RuIrO4 [Cmmm, #65] | r2SCAN meta-GGA | calculated band-gap energy: 0.00 eV
RbVOCl4 [C2, #5] | DFT (PBEsol) (remark: doubtful) | b-axis lattice constant: 4.762 Å
HfSnS4 [P3m1, #156] | PET-OMat-S+D3(BJ) (machine-learned potential) | wavenumber of the lowest-lying optical phonon at the Brillouin zone centre (negative if imaginary): 22.52 1/cm
K2CaTiS4 [P2/m, #10] | BEEF-vdW | B0: 42 GPa